Calculated properties

Fe2Pd3Cu (P4/mmm) | DFT-LDA | total magnetic moment per atom: 1.2 μ_B/atom
Zr4PtCu (I422) | DFT (PBEsol) | B$_{0}$: 136 GPa